First-principles data

C11H11FO2 (space group P2_1) was studied in r2SCAN+rVV10, where its electron DOS mass mde equals 10 m0, its Nc at 300 K equals 8.1e+20 cm^-3, its energy offset of the second conduction band from the first equals 0.23 eV, its mh equals 29 m0, its valence band DOS mass equals 21 m0 and its effective valence band density of states (300 K) equals 2.4e+21 cm^-3.

Within r2SCAN, CaAgF6 (space group P-1) is found to have an electron DOS mass mde of 13 m0, a Nc at 300 K of 1.2e+21 cm^-3, a spacing of the two lowest conduction bands in the spin channel of the CBM of 0.00 eV, a mh of 1.7 m0, a valence band DOS mass of 6.9 m0 and an effective valence band density of states (300 K) of 4.5e+20 cm^-3.

RuPS (space group P21/c) was studied in r2SCAN, where its electron DOS mass mde equals 2.4 m0, its Nc at 300 K equals 9.3e+19 cm^-3, its energy offset of the second conduction band from the first equals 0.00 eV, its mh equals 0.83 m0, its valence band DOS mass equals 1.3 m0 and its effective valence band density of states (300 K) equals 3.7e+19 cm^-3.

K3Ce2HoS6 (space group C2/m) was studied in r2SCAN+rVV10, where its electron DOS mass mde equals 1.9 m0, its Nc at 300 K equals 6.7e+19 cm^-3, its spacing of the two lowest conduction bands in the spin channel of the CBM equals 0.07 eV, its valence band DOS mass equals 32 m0, its effective valence band density of states (300 K) equals 4.5e+21 cm^-3 and its E(VB) − E(VB−1) in the spin channel of the valence-band maximum equals 0.00 eV.

C16H12N2S3 (space group P-1) was studied in r2SCAN+rVV10, where its electron DOS mass mde equals 11 m0, its Nc at 300 K equals 9.4e+20 cm^-3, its energy offset of the second conduction band from the first equals 0.00 eV, its mh equals 9.5 m0, its valence band DOS mass equals 5.6 m0 and its effective valence band density of states (300 K) equals 3.3e+20 cm^-3.

Sc(O2)(PO4) (space group P2_1/c) was studied in r2SCAN, where its electron DOS mass mde equals 28 m0, its Nc at 300 K equals 3.7e+21 cm^-3, its spacing of the two lowest conduction bands in the spin channel of the CBM equals 0.00 eV, its mh equals 6.8 m0, its valence band DOS mass equals 13 m0 and its effective valence band density of states (300 K) equals 1.2e+21 cm^-3.

Sr2H3Br (space group P-3m1) was studied in r2SCAN, where its electron DOS mass mde equals 1.2 m0, its Nc at 300 K equals 3.4e+19 cm^-3, its energy offset of the second conduction band from the first equals 0.55 eV, its mh equals 0.40 m0, its valence band DOS mass equals 0.60 m0 and its effective valence band density of states (300 K) equals 1.2e+19 cm^-3.

Within r2SCAN, NaAgBe2Cl6 (space group C2/c) is found to have an electron DOS mass mde of 0.56 m0, a Nc at 300 K of 1e+19 cm^-3, an energy offset of the second conduction band from the first of 1.03 eV, a mh of 12 m0, a valence band DOS mass of 17 m0 and an effective valence band density of states (300 K) of 1.8e+21 cm^-3.

Within r2SCAN+rVV10, Rb2KAt3 (space group P-3m1) is found to have an electron DOS mass mde of 0.28 m0, a Nc at 300 K of 3.7e+18 cm^-3, an energy offset of the second conduction band from the first of 1.26 eV, a mh of 2.2 m0, a valence band DOS mass of 3.7 m0 and an effective valence band density of states (300 K) of 1.8e+20 cm^-3.

Cs3Sn2Br7 (space group I4/mmm) was studied in r2SCAN+rVV10, where its electron DOS mass mde equals 0.79 m0, its Nc at 300 K equals 1.7e+19 cm^-3, its energy offset of the second conduction band from the first equals 0.00 eV, its mh equals 0.15 m0, its valence band DOS mass equals 0.43 m0 and its effective valence band density of states (300 K) equals 7e+18 cm^-3.

Within r2SCAN+rVV10, YInTe2 (space group C2/m) is found to have an electron DOS mass mde of 1.1 m0, a Nc at 300 K of 2.7e+19 cm^-3, an energy offset of the second conduction band from the first of 0.11 eV, a mh of 0.42 m0, a valence band DOS mass of 0.69 m0 and an effective valence band density of states (300 K) of 1.4e+19 cm^-3.

BaMg2(PO4)2 (space group P-3) was studied in r2SCAN, where its electron DOS mass mde equals 0.54 m0, its Nc at 300 K equals 9.8e+18 cm^-3, its energy offset of the second conduction band from the first equals 1.76 eV, its mh equals 13 m0, its valence band DOS mass equals 26 m0 and its effective valence band density of states (300 K) equals 3.2e+21 cm^-3.

Within r2SCAN+rVV10, Rb2LiSrBr5 (space group Cmc2_1) is found to have an electron DOS mass mde of 0.38 m0, a Nc at 300 K of 5.9e+18 cm^-3, an energy offset of the second conduction band from the first of 0.12 eV, a mh of 6.8 m0, a valence band DOS mass of 9.0 m0 and an effective valence band density of states (300 K) of 6.8e+20 cm^-3.

Within r2SCAN, ScPaGeO6 (space group P-31c) is found to have an electron DOS mass mde of 29 m0, a Nc at 300 K of 4e+21 cm^-3, an energy offset of the second conduction band from the first of 0.00 eV, a mh of 2.9 m0, a valence band DOS mass of 8.8 m0 and an effective valence band density of states (300 K) of 6.6e+20 cm^-3.

Within r2SCAN+U, Na2PbCoO4 (space group I-4) is found to have an electron DOS mass mde of 0.18 m0, a Nc at 300 K of 2e+18 cm^-3, an energy offset to the CBM of the other spin channel of 0.13 eV, a mh of 3.1 m0, a valence band DOS mass of 5.8 m0 and an effective valence band density of states (300 K) of 3.5e+20 cm^-3.

C6H14N8O4 (space group P2_1/c) was studied in r2SCAN+rVV10, where its electron DOS mass mde equals 7.5 m0, its Nc at 300 K equals 5.1e+20 cm^-3, its energy offset of the second conduction band from the first equals 0.00 eV, its mh equals 4.9 m0, its valence band DOS mass equals 8.1 m0 and its effective valence band density of states (300 K) equals 5.7e+20 cm^-3.

MgTi2O4 (space group P1) was studied in r2SCAN+U, where its electron DOS mass mde equals 3.6 m0, its Nc at 300 K equals 1.7e+20 cm^-3, its spacing of the two lowest conduction bands in the spin channel of the CBM equals 0.08 eV, its mh equals 9.9 m0, its valence band DOS mass equals 13 m0 and its effective valence band density of states (300 K) equals 1.2e+21 cm^-3.

K3LiPu2O9 (space group P-3m1) was studied in r2SCAN, where its electron DOS mass mde equals 7.3 m0, its Nc at 300 K equals 4.9e+20 cm^-3, its spacing of the two lowest conduction bands in the spin channel of the CBM equals 0.00 eV, its mh equals 2.7 m0, its valence band DOS mass equals 6.7 m0 and its effective valence band density of states (300 K) equals 4.4e+20 cm^-3.

RbKPu2Cl8 (space group P2/m) was studied in r2SCAN+rVV10, where its electron DOS mass mde equals 22 m0, its Nc at 300 K equals 2.5e+21 cm^-3, its spacing of the two lowest conduction bands in the spin channel of the CBM equals 0.19 eV, its valence band DOS mass equals 30 m0, its effective valence band density of states (300 K) equals 4e+21 cm^-3 and its E(VB) − E(VB−1) in the spin channel of the valence-band maximum equals 0.10 eV.

C14H7N3O6 (space group P2/c) was studied in r2SCAN+rVV10, where its electron DOS mass mde equals 3.0 m0, its Nc at 300 K equals 1.3e+20 cm^-3, its energy offset of the second conduction band from the first equals 0.08 eV, its mh equals 3.5 m0, its valence band DOS mass equals 5.1 m0 and its effective valence band density of states (300 K) equals 2.9e+20 cm^-3.

SrRuF6 (space group C2) was studied in r2SCAN, where its electron DOS mass mde equals 31 m0, its Nc at 300 K equals 4.3e+21 cm^-3, its spacing of the two lowest conduction bands in the spin channel of the CBM equals 0.00 eV, its valence band DOS mass equals 28 m0, its effective valence band density of states (300 K) equals 3.7e+21 cm^-3 and its E(VB) − E(VB−1) in the spin channel of the valence-band maximum equals 0.03 eV.

Rb4Np3PuS8 (space group R-3m) was studied in r2SCAN+rVV10, where its electron DOS mass mde equals 7.6 m0, its Nc at 300 K equals 5.3e+20 cm^-3, its spacing of the two lowest conduction bands in the spin channel of the CBM equals 0.01 eV, its energy offset to the CBM of the other spin channel equals 0.45 eV, its mh equals 1.4 m0 and its valence band DOS mass equals 3.0 m0.

Within r2SCAN+rVV10, KCdZnCl5 (space group C2/c) is found to have an electron DOS mass mde of 0.46 m0, a Nc at 300 K of 7.8e+18 cm^-3, an energy offset of the second conduction band from the first of 1.57 eV, a mh of 4.0 m0, a valence band DOS mass of 8.4 m0 and an effective valence band density of states (300 K) of 6.1e+20 cm^-3.

Within r2SCAN, K2IrH2F8 (space group P2_1/c) is found to have an electron DOS mass mde of 21 m0, a Nc at 300 K of 2.3e+21 cm^-3, a spacing of the two lowest conduction bands in the spin channel of the CBM of 0.00 eV, an energy offset to the CBM of the other spin channel of 2.26 eV, a mh of 43 m0 and a valence band DOS mass of 12 m0.

C18H10Br2N2O2S (space group C2/c) was studied in r2SCAN+rVV10, where its electron DOS mass mde equals 7.6 m0, its Nc at 300 K equals 5.3e+20 cm^-3, its energy offset of the second conduction band from the first equals 0.00 eV, its mh equals 3.6 m0, its valence band DOS mass equals 4.4 m0 and its effective valence band density of states (300 K) equals 2.3e+20 cm^-3.

Within r2SCAN, K3Y2TiS6 (space group C2/m) is found to have an electron DOS mass mde of 3.5 m0, a Nc at 300 K of 1.7e+20 cm^-3, a spacing of the two lowest conduction bands in the spin channel of the CBM of 0.03 eV, a mh of 12 m0, a valence band DOS mass of 14 m0 and an effective valence band density of states (300 K) of 1.3e+21 cm^-3.

Sr3LaFe2O8 (space group Amm2) was studied in r2SCAN+U, where its electron DOS mass mde equals 0.91 m0, its Nc at 300 K equals 2.2e+19 cm^-3, its spacing of the two lowest conduction bands in the spin channel of the CBM equals 1.61 eV, its mh equals 3.3 m0, its valence band DOS mass equals 3.5 m0 and its effective valence band density of states (300 K) equals 1.7e+20 cm^-3.

Sr8AsP3Br4 (space group R-3m) was studied in r2SCAN+rVV10, where its electron DOS mass mde equals 1.0 m0, its Nc at 300 K equals 2.5e+19 cm^-3, its energy offset of the second conduction band from the first equals 0.00 eV, its mh equals 3.1 m0, its valence band DOS mass equals 4.8 m0 and its effective valence band density of states (300 K) equals 2.6e+20 cm^-3.

Cs3AgF5 (space group P4/mbm) was studied in r2SCAN, where its electron DOS mass mde equals 29 m0, its Nc at 300 K equals 3.8e+21 cm^-3, its spacing of the two lowest conduction bands in the spin channel of the CBM equals 0.00 eV, its energy offset to the CBM of the other spin channel equals 2.90 eV, its valence band DOS mass equals 22 m0 and its effective valence band density of states (300 K) equals 2.6e+21 cm^-3.

CsRbPb2F6 (space group Amm2) was studied in r2SCAN, where its electron DOS mass mde equals 0.72 m0, its Nc at 300 K equals 1.5e+19 cm^-3, its energy offset of the second conduction band from the first equals 0.61 eV, its mh equals 0.84 m0, its valence band DOS mass equals 0.82 m0 and its effective valence band density of states (300 K) equals 1.9e+19 cm^-3.

FeOsTe4 (space group P2/m) was studied in r2SCAN, where its electron DOS mass mde equals 2.6 m0, its Nc at 300 K equals 1e+20 cm^-3, its energy offset of the second conduction band from the first equals 0.16 eV, its mh equals 0.49 m0, its valence band DOS mass equals 0.76 m0 and its effective valence band density of states (300 K) equals 1.7e+19 cm^-3.

Cs2CeO3 (space group Cmc2_1) was studied in r2SCAN, where its electron DOS mass mde equals 43 m0, its Nc at 300 K equals 7.2e+21 cm^-3, its energy offset of the second conduction band from the first equals 0.00 eV, its mh equals 6.1 m0, its valence band DOS mass equals 12 m0 and its effective valence band density of states (300 K) equals 1.1e+21 cm^-3.